First-principles data

The reaction AsH3(g) → AsH2* + H* (dissociative adsorption) at the two atoms of one dimer (bare Si and bare Si) on hydrogen-passivated (2×1) reconstruction of the silicon (001) surface, outside the reaction site (periodic surface cell, 2.36 nm²) was studied in transition-state theory on r2SCAN+rVV10 (remark: this method missed its lab check on barriers), where its base-10 logarithm of the rate constant (s⁻¹) at 800 °C, with the adsorbed state as the initial state equals 10.7 and its base-10 logarithm of the rate constant (s⁻¹) at 1000 °C, with the adsorbed state as the initial state equals 11.0.
the isolated neutral Ru–Cd diatomic system (different orbitals for different spins, lowest state found) was studied in scalar-relativistic Hartree-Fock (remark: unlike r2SCAN's), where its number of excess majority-spin electrons at a distance of 2 Å equals 4.
AlCl2I(a) → AlClI(a) + Cl(a) on the Al-terminated (001) face of θ-CuAl2 was studied in r2SCAN+rVV10//rev-vdW-DF2 (remark: this method puts whole depositions too far uphill), where its reaction energy with each species adsorbed separately equals 0.09 eV.
Within r2SCAN+rVV10, free-standing graphene with a divacancy whose 4 rim atoms are replaced by N and O in turn (in a periodic sheet of 70 atoms) is found to have a work function of 4.34 eV.
Within PBE0-D3(BJ)//ωB97X-D3(BJ), gaseous CH2(SiCl3)2 (name: bis(trichlorosilyl)methane) (remark: not checked against measurements) is found to have an E(neutral) − E(anion) at the anion's equilibrium geometry of 2.97 eV.
A Pt_Ga center in GaN (total spin moment of 2 μB in the +1 charge state and 3 μB in the 0 charge state) was studied in HISS (remark: such values missed their lab check), where its ΔE_rel at q = +1, initial geometry q = 0 equals 0.59 eV, its Huang–Rhys factor for lattice relaxation after the charge-state change 0 → +1, evaluated in charge state +1 equals 13, its effective phonon energy at charge +1, +1/0 configuration coordinate equals 39 meV, its ΔE_rel at q = 0, initial geometry q = +1 equals 0.65 eV, its Huang–Rhys factor for lattice relaxation after the charge-state change +1 → 0, evaluated in charge state 0 equals 14 and its effective phonon energy at charge 0, +1/0 configuration coordinate equals 40 meV.
Within transition-state theory on optB88-vdW//r2SCAN+rVV10, the reaction O-H* + HfCl4 → O-HfCl3* + HCl at a full inhibitor layer of butylphosphonic acid (bound by BuPO3H2 + OH* → PC4H10O3* + H2O; 5.6 per nm²), less one molecule per cell, on Cu native-oxide surrogate, Cu2O(100) with 5.6 bridging OH per square nanometer (cell footprint 1.43 nm², gas pressure set to 10 Pa) (remark: not checked against measurements; from a constrained structure, not a true saddle; the reference layer relaxed to a lower form; the true top may be higher; with estimated vibrations) is found to have a log10 of the net turnover frequency in s⁻¹ at 150 °C, neglecting competing reactions of -11.1, a log10 of the net turnover frequency in s⁻¹ at 250 °C, neglecting competing reactions of -9.0 and a log10 of the net turnover frequency in s⁻¹ at 350 °C, neglecting competing reactions of -7.5.
tetragonal (P42/nmc) ZrO2 with Ga on 12.5% of the cation sites and F on 6.25% of the anion sites (stress-free, one quasi-random Zr28Ga4O60F4 cell) was studied in r2SCAN+rVV10, where its average Bader charge of Ga equals 2.01 e, its average Bader charge of Zr equals 2.69 e, its average Bader charge of O equals -1.34 e and its average Bader charge of F equals -0.81 e.
Within GGA-PBEsol, randomly placed interstitial C atoms in Mo in Im-3m (6.0 per 100 lattice sites) is found to have a typical nearest-neighbour C–C separation of 3.74 Å, a typical nearest-neighbor distance from C to Mo of 1.97 Å and a typical nearest-neighbour Mo–Mo separation of 2.65 Å.
An O atom (bonded to 2 In, 1 Ga and 1 Zn at 1.97 to 2.23 Å) in amorphous In-Ga-Zn-O (In:Ga:Zn = 4:1:1) (pristine, quenched model 4) was studied in r2SCAN with semicore states (remark: such values missed their lab check; a learned potential made the glass), where its ¹⁷O quadrupole coupling C_Q (eQV_zz/h) equals -2.28 MHz.
Within transition-state theory on r2SCAN+rVV10, (diisopropylamino)silane adsorbed on a full inhibitor layer of butanethiol (bound by BuSH → C4H9* + S* + ½ H2; 2.7 per nm²) on pristine W(110) (simulation cell cross-section 1.48 nm²) (remark: not checked against measurements; the inhibitors move aside, over an unknown barrier; with estimated vibrations) is found to have an Arrhenius E_des for intact molecular desorption at 250 °C of 1.42 eV, a log10 of the prefactor of molecular desorption in s⁻¹ at 250 °C of 18.7, a log10 of the molecular desorption rate constant in s⁻¹ at 150 °C of 1.8, a log10 of the molecular desorption rate constant in s⁻¹ at 250 °C of 5.1 and a log10 of the molecular desorption rate constant in s⁻¹ at 350 °C of 7.3.
A Ga atom (bonded to 4 O; 3.73 Å from the defect) at an O vacancy (charge 0; the missing O was bonded to 2 In and 2 Zn; nearest metals In at 2.1 Å, In at 2.1 Å, Zn at 2.5 Å, Zn at 2.6 Å and Ga at 3.7 Å) in low-density amorphous InGaZnO4 (5.24 g/cm³) was studied in r²SCAN (remark: not checked against measurements; a learned potential made the glass; includes a lasting rearrangement of the glass; with the core hole its sign may differ), where its Ga 1s binding energy shift in the initial-state approximation, relative to the Ga mean in the pristine film equals -0.24 eV and its initial-state contribution to the Ga 1s binding energy shift, referenced to the same atom with no defect present equals -0.31 eV.
Within HSE06 ΔSCF on r2SCAN+rVV10 geometries, a Hf atom (in Cl3Hf; bonded to 3 Cl, and to 2 F and O of the surface) of reacted HfCl4 (split into Cl3Hf (on F, O and Zn) and Cl (on Zn)) on fluorinated wurtzite ZnO(10-10), with 11.9 F per nm² (θ = 0.75 nm⁻²) (remark: not checked against measurements; the surface is metastable, as it has a lower form; other products may be lower; less sure, as electrons probably drifted into a level that the hole pulls down; less sure for a transition metal in a compound) is found to have a Hf 4f7/2 binding energy shift relative to Hf bonded to 4 Cl in gas-phase HfCl4 of 0.05 eV.
Within r2SCAN+rVV10, wurtzite Al0.67Sc0.33N with substitutional Mg on 12.5% of cations, charge-compensated by N vacancies on 4.17% of the N sublattice (fully relaxed, single Al26Sc16Mg6N46 SQS, single domain) (remark: this method missed its lab check) is found to have a piezoelectric strain constant d33 of 38.0 pm/V, a piezoelectric strain constant d31 of -13.0 pm/V, a piezoelectric strain constant d15 of -2.5 pm/V and a film piezoelectric modulus d33,f under substrate clamping, along c of 18.17 pm/V.
Within transition-state theory on HSE06-D3(BJ)//r2SCAN+rVV10, (ethylcyclopentadienyl)(pyrrolyl)ruthenium adsorbed on amorphous HfO2 with 6.7×10¹⁴ OH/cm² (cell footprint 1.19 nm², gas pressure set to 10 Pa) (remark: not checked against measurements; one patch of a glass that a learned potential made) is found to have a base-10 logarithm of the equilibrium fractional coverage of the intact adsorbate at 250 °C, without reactions of 0.0.
Within HSE, a Ga dangling bond (backed by two As and one O) with added H near the interface of Al2O3 on cation-terminated In0.5Ga0.5As(001) (in In0.5Ga0.5As, 0.3 Å from the lower cation-terminated In0.5Ga0.5As(001)/Al2O3 interface (no. 2)) (remark: one site in one model; a lower structure may be missing; not checked against measurements) is found to have a binding energy (positive if bound) relative to interstitial H 7.3 Å into the In0.5Ga0.5As (Fermi level at the VBM of In0.5Ga0.5As) of 0.21 eV, a binding energy (positive if bound) relative to interstitial H 7.3 Å into the In0.5Ga0.5As (Fermi level at mid-gap of In0.5Ga0.5As) of 0.73 eV and a binding energy (positive if bound) relative to interstitial H 7.3 Å into the In0.5Ga0.5As (Fermi level at the CBM of In0.5Ga0.5As) of 1.25 eV.
Within harmonic transition-state theory on RPBE//rev-vdW-DF2, cyclo[CCCHCHCHCH]_ad → CCHCHCHCHC_ad on the (111) surface of Rh (remark: the barrier may be too low, as DFT didn't follow the whole path) is found to have a log10 kf(200 °C) in s⁻¹ of 5.2, a log10 kf(300 °C) in s⁻¹ of 6.6, a log10 kf(400 °C) in s⁻¹ of 7.6 and a log10 of the reverse rate constant in s⁻¹ at 300 °C of 6.9.
An In atom (bonded to 6 O; 3.81 Å from the defect) at an O vacancy (charge +2; the missing O was bonded to 2 In and 1 Ga; nearest metals In at 2.1 Å, In at 2.4 Å, Ga at 2.6 Å, Ga at 3.6 Å and In at 3.7 Å) in amorphous In-Ga mixed oxide with a molar In-to-Ga ratio of 1:1 was studied in r²SCAN (remark: not checked against measurements; a learned potential made the glass; includes a lasting rearrangement of the glass; without the cell's charged background, about 0.2 eV higher per unit of positive charge; with the core hole its sign may differ), where its In 1s binding energy shift in the initial-state approximation, relative to the In mean in the pristine film equals 0.17 eV and its initial-state contribution to the In 1s binding energy shift, referenced to the same atom with no defect present equals -0.39 eV.
Within ωB97X-D3(BJ), gaseous Hf(SiH3)4⁺ (doublet, rearranged, cation of: tetrakis(silyl)hafnium) is found to have a Hirshfeld atomic charge of Hf of 0.53 e and a Hirshfeld spin density on Hf of 0.61.
the reaction Rh(acac)* → Rh* + acac* on Al/Rh-terminated RhAl(110) (acac: acetylacetonate) was studied in r2SCAN+rVV10//rev-vdW-DF2 (remark: the same calculation in rev-vdW-DF2 missed its lab check; an earlier saddle may be higher), where its energy barrier for the surface reaction from the adsorbed initial state equals 1.20 eV.
Within ωB97X-D3(BJ), gaseous Al(NH2)⁺ (doublet, cation of: amidoaluminium) is found to have a d(Al–N) of 1.723 Å.
Within r2SCAN+rVV10, t-phase HfO2 (space group P42/nmc) with 12.5 cation% Y and 12.5 cation% Nb (fully relaxed, single Hf24Y4Nb4O64 SQS) is found to have a volume per cation site of 33.51 Å³.
Within B2GP-PLYP-D3(BJ)//ωB97X-D3(BJ), the gas-phase dissociative ionization e⁻ + GeMe3(OtBu) → GeMe2(OtBu) + CH3⁺ + 2 e⁻ (remark: not checked against measurements) is found to have a 0 K thermochemical limit for the reaction of 13.10 eV.
Within r2SCAN+rVV10, one CO2 molecule in a-SiO2 after densification (at the migration bottleneck of one glass model, inside a ring with 9 Si and 9 O members, centred 1.95 Å from the nearest atom before gas insertion, tightest contact 2.35 Å from guest C to host O) (remark: the glass is a bond-switching model) is found to have a length of the diffusive jump over the energy barrier of 4.3 Å, a max. net displacement of a matrix atom in the diffusion jump of 0.7 Å, a migration energy Em for that individual jump from its shallower side, computed with coarser settings of 0.57 eV and an activation energy for that single hop out of the deeper well (coarser computational settings) of 1.62 eV.